Simulation summary

According to HSE06, SrAl2H2 (P-3m1) has a formation energy per atom of -0.35 eV/atom.
At the r2SCAN level, trigonal Zn3Hg3Mg2Te8 (P3m1) shows a formation energy per atom of -0.52 eV/atom.
According to r2SCAN, c-Zr3N4 (I-43d) has a formation energy per atom of -1.75 eV/atom.
At the r2SCAN+rVV10 level, hexagonal Hf4AsSnN2 (P-6m2) shows a formation energy per atom of -1.31 eV/atom.
At the r2SCAN+SOC level, Zr3C2 (P-3m1) shows a formation energy per atom of -0.90 eV/atom.
According to PET-OMat-S (machine-learned potential), hexagonal Mo3Ta4 (P6/mmm) has a formation energy per atom of -0.02 eV/atom.
At the PBEsol level, In2GeS (R-3m) shows a formation energy per atom of -0.16 eV/atom.
According to AM05, rhombohedral Ge5Sn3 (R3m) has a formation energy per atom of 0.04 eV/atom.
At the HSE06 level, CaZnOSe (P63mc) shows a formation energy per atom of -1.91 eV/atom.
According to r2SCAN, orthorhombic SrBa2F6 (Immm) has a formation energy per atom of -4.19 eV/atom.
At the r2SCAN level, tetragonal Ga2ZnV (P4/mmm) shows a formation energy per atom of -0.12 eV/atom.
At the MS-PBEl level, TaTi4C5 (I4/m) (remark: doubtful: it includes the strain energy of another functional's geometry) shows a formation energy per atom of -0.89 eV/atom.
At the PET-MAD-S 1.6+D3(BJ) (machine-learned potential) level, trigonal Cd2Mg2SSe3 (P3m1) shows a formation energy per atom of -1.14 eV/atom.
According to HSE06+D3(BJ), trigonal Ti2S3Se (P-3m1) has a formation energy per atom of -1.51 eV/atom.
According to MACE-MPA-0 (machine-learned potential), monoclinic TiTeS (Cm) (remark: doubtful: it includes the strain energy of another functional's geometry) has a formation energy per atom of -0.93 eV/atom.
According to r2SCAN+rVV10, orthorhombic Sc2Ba2AsP (Imma) has a formation energy per atom of -1.11 eV/atom.
According to SOGGA11, cubic Hg4Te3S (P-43m) has a formation energy per atom of -0.24 eV/atom.
According to PBEsol, In4AlP5 (Imm2) has a formation energy per atom of -0.28 eV/atom.
According to HSE06, tetragonal PbGeAs2 (I-42d) has a formation energy per atom of 0.08 eV/atom.
According to r2SCAN, monoclinic SnHgAg2STe3 (Cm) has a formation energy per atom of -0.20 eV/atom.
According to rVV10, CsTcF6 (Fm-3m) has a formation energy per atom of -2.39 eV/atom.
At the PBEsol level, monoclinic BiBa2SbO6 shows a formation energy per atom of -2.11 eV/atom.
At the PBEsol level, trigonal SnSi2Ge3 (P3m1) shows a formation energy per atom of 0.08 eV/atom.
At the HSE06 level, hexagonal PdBa (P6_3/mmc) shows a formation energy per atom of -0.68 eV/atom.
According to LDA, tetragonal Rb2TeO2F4 (I4/m) has a formation energy per atom of -2.32 eV/atom.
At the mBEEF level, tetragonal Hg2GeSiSb4 (I-4) shows a formation energy per atom of 0.04 eV/atom.
At the r2SCAN+D3(BJ) level, orthorhombic Zr6SeS3 (Amm2) shows a formation energy per atom of -1.44 eV/atom.
According to PBEsol, tetragonal Mg2TeF2 (I4/mmm) has a formation energy per atom of -2.27 eV/atom.
At the r2SCAN+D3(BJ) level, monoclinic Al2ZnSeS3 (Cm) (remark: doubtful: it includes the strain energy of another functional's geometry) shows a formation energy per atom of -1.18 eV/atom.
According to r2SCAN, hexagonal RuTaC (P-62m) has a formation energy per atom of 0.01 eV/atom.
At the r2SCAN level, SrCaCdS3 (C2/c) shows a formation energy per atom of -1.86 eV/atom.
At the vdW-DF-cx level, rhombohedral Zn3CdMgTe5 (R3m) (remark: doubtful: it includes the strain energy of another functional's geometry) shows a formation energy per atom of -0.45 eV/atom.